Calculated properties

Fe4As5O13 (P-1)
functional: r2SCAN+U
free energy of adsorbed OH: 0.78 eV

monoclinic Sr2MnMoO6
functional: r2SCAN+U
free energy of adsorbed OH: -0.91 eV
overpotential of oxygen evolution: 1.02 V
free energy of the step from OH to O: 1.37 eV
distance from 1.6 eV of the free energy of the step from OH to O: 0.23 eV

Mo4(P4O13)(PO4)(P2O7) (P-1, triclinic)
functional: r2SCAN+U
free energy of adsorbed OH: -0.37 eV
overpotential of oxygen evolution: 1.34 V
free energy of the step from OH to O: 0.27 eV
distance from 1.6 eV of the free energy of the step from OH to O: 1.33 eV

Rh2O3(II)-type Fe2O3 (Pbcn)
functional: r2SCAN+U
free energy of adsorbed OH: 1.41 eV
overpotential of oxygen evolution: 1.09 V
free energy of the step from OH to O: 2.32 eV
distance from 1.6 eV of the free energy of the step from OH to O: 0.72 eV

Fe3(PO4)2(OH)3 (Pbcn, orthorhombic)
functional: r2SCAN+U
free energy of adsorbed OH: 2.27 eV
overpotential of oxygen evolution: 1.04 V
free energy of the step from OH to O: 2.13 eV

thortveitite-type manganese pyrophosphate
functional: r2SCAN+U
free energy of adsorbed OH: 1.23 eV
overpotential of oxygen evolution: 0.93 V
free energy of the step from OH to O: 2.16 eV
distance from 1.6 eV of the free energy of the step from OH to O: 0.56 eV

FeVMoO7 (P-1, triclinic)
functional: r2SCAN+U
free energy of adsorbed OH: 2.54 eV
overpotential of oxygen evolution: 1.31 V
free energy of the step from OH to O: 2.33 eV

perovskite YRuO3
functional: r2SCAN
free energy of adsorbed OH: -0.71 eV
overpotential of oxygen evolution: 1.15 V
free energy of the step from OH to O: 0.95 eV
distance from 1.6 eV of the free energy of the step from OH to O: 0.65 eV